First-principles data

crystal & space group & case & functional & remark & electron affinity χ [eV] \\
\hline
InAl3P2Sb2 & R3m & (11-20) surface, 10.5 Å film & PBEsol+D3 & - & 4.24 \\
monoclinic BaCuBiSe3(0 1 0) & P21/m & thickness t = 8.3 Å & DFT-HSE06 & - & 3.02 \\
trigonal SrAlSiH(11-20) & P3m1 & thickness t = 12.6 Å & r2SCAN+D3(BJ) & - & 3.33 \\
GaAlP2 & P21/m & (001) surface, 12.9 Å film & HISS & - & 3.60 \\
monoclinic Sr2LuBiO6(0 1 0) & P21/c & thickness t = 11.9 Å & HSE12s+SOC & - & 3.97 \\
monoclinic LiFeSi2O6(0 0 1) & C2/c & thickness t = 9.9 Å & DFT-r2SCAN & not the ground state & 6.16 \\
tetragonal Ca5Se4Te(0 0 1) & I4/m & thickness t = 9.0 Å & HSE12+SOC & - & 2.02 \\
tetragonal YScIn2N4(1 1 0) & P4mm & thickness t = 9.4 Å & HSE12s & - & 2.57 \\